DFT results

## SrCu2Al3 [Cmcm, #63]
r2SCAN, from the Fermi surface results
mean plasma frequency: 3.15 eV

## Sc5MnRh6 [Immm, #71]
r2SCAN, from the Fermi surface results
mean plasma frequency: 3.96 eV

## Ca2MnIr3 [R-3m, #166]
r2SCAN, from the Fermi surface results
mean plasma frequency: 2.62 eV

## CaRh [Pm-3m, #221]
r2SCAN, from the Fermi surface results
mean plasma frequency: 6.31 eV

## BaAl2Si2 [I4/mmm]
r2SCAN, from the Fermi surface results
mean plasma frequency: 2.92 eV

## TbCu4Al8 [I4/mmm, #139]
r2SCAN, from the Fermi surface results
mean plasma frequency: 4.44 eV

## Ti2Ge3Si [C2221, #20]
r2SCAN, from the Fermi surface results
mean plasma frequency: 4.86 eV

## BaFe2Al9 [P6/mmm, #191]
r2SCAN, from the Fermi surface results
mean plasma frequency: 2.46 eV

## UCu5Al7 [Imm2, #44]
r2SCAN, from the Fermi surface results
mean plasma frequency: 3.32 eV

## Sc2Rh3Ga [R-3m, #166]
r2SCAN, from the Fermi surface results
mean plasma frequency: 3.99 eV

## Mg2TiRh3 [Cmmm, #65]
r2SCAN, from the Fermi surface results
mean plasma frequency: 4.42 eV

## Ti5Rh6Cu [Immm, #71]
r2SCAN, from the Fermi surface results
mean plasma frequency: 3.36 eV

## Fe5Co6Al [Immm, #71]
r2SCAN, from the Fermi surface results
mean plasma frequency: 5.93 eV

## Y2Cu2Sn [P4/mbm, #127]
r2SCAN, from the Fermi surface results
mean plasma frequency: 3.93 eV

## Cu2PtGa [P4/mmm, #123]
r2SCAN, from the Fermi surface results
mean plasma frequency: 7.00 eV

## ZrWSi [Pnma, #62]
r2SCAN, from the Fermi surface results
mean plasma frequency: 3.16 eV

## ScCu3Al2 [P63/mmc, #194]
r2SCAN, from the Fermi surface results
mean plasma frequency: 4.73 eV

## Ni5Al3 [Cmmm, #65]
r2SCAN, from the Fermi surface results
mean plasma frequency: 4.08 eV

## Cu5Al6 [Immm, #71]
r2SCAN, from the Fermi surface results
mean plasma frequency: 5.99 eV

## NiAs-type CuSn [P63/mmc]
r2SCAN, from the Fermi surface results
mean plasma frequency: 8.18 eV

## hexagonal Laves phase MgIr2
r2SCAN, from the Fermi surface results
mean plasma frequency: 4.47 eV

## YNi5Al7 [Imm2, #44]
r2SCAN, from the Fermi surface results
mean plasma frequency: 2.66 eV

## HoNiAl4 [Cmcm]
r2SCAN, from the Fermi surface results
mean plasma frequency: 4.44 eV

## Co2ZnSi [P4/mmm, #123]
r2SCAN, from the Fermi surface results
mean plasma frequency: 4.19 eV

## MnGaAl [Amm2, #38]
r2SCAN, from the Fermi surface results
mean plasma frequency: 3.14 eV

## Rh4GaSi3 [Pm, #6]
r2SCAN, from the Fermi surface results
mean plasma frequency: 2.75 eV

## Y2Rh3Sn5 [Cmc21, #36]
r2SCAN+rVV10, from the Fermi surface results
mean plasma frequency: 3.21 eV

## Co6Ga5Ge [Cmmm, #65]
r2SCAN, from the Fermi surface results
mean plasma frequency: 4.24 eV

## TmNi2Ge2 [I4/mmm, #139]
r2SCAN, from the Fermi surface results
mean plasma frequency: 5.03 eV

## Fe3Co4Ge [P4/mmm]
r2SCAN, from the Fermi surface results
mean plasma frequency: 5.48 eV

## LuCoAl [Amm2, #38]
r2SCAN, from the Fermi surface results
mean plasma frequency: 1.64 eV

## C15 CaIr2 [Fd-3m]
r2SCAN, from the Fermi surface results
mean plasma frequency: 3.76 eV